Computed values

Calculations on InRuZr₆ (No. 148) with optB88-vdW yield a density of states within about 0.2 eV of the Fermi level of 1.032 states/eV per atom.